Computed values

compound; space group; theory; computed band gap including spin-orbit coupling [eV]
Ca3LaSn12 intermetallic; P4/mmm; r²SCAN; 0.00